First-principles data

According to HSE06 (partly with r2SCAN force constants) + T-matrix and Boltzmann transport, an O-on-C substitution (OC) in 4H-silicon carbide (4H polytype, hexagonal (h) C site, charge +1, 1 unpaired electron, no free-carrier scattering, 1e20 defects/cm³) (remark: the same calculation in r2SCAN missed its lab check on dopants that give free carriers; the defect's scattering is probably a little low; leaves out scattering by the defect's spin or reorientation; from a small supercell, whose images affect the defect strongly) has a 300 K lattice thermal conductivity k⊥c of 223 W/(m K) and a phonon thermal conductivity parallel to the c-axis at room temperature of 207 W/(m K).